DFT results

According to DFT-LDA, AuCu3PdPt in I4/mmm, #139 (remark: doubtful: it includes the strain energy of another functional's geometry) has a mixing enthalpy with respect to P4/mmm Pt2PdCu3 and P4/mmm Au2PdCu3 of -5.527 meV atom⁻¹.